Q: What does GGA-PBE give for a neutral Ag vacancy (site 2 of 2) in Ag2AlGaTe4 [I-4] (32-atom cell, from the pure elements) (remark: doubtful)?
A: The E_form is 0.67 eV.

Q: What does r²SCAN give for Mg-site Cu in trigonal ordered Mg0.5Cd0.5S0.5Se0.5 [P3m1] (1-in-9 replacement) (remark: doubtful: it includes the strain energy of another functional's geometry)?
A: The substitution energy is 3.43 eV.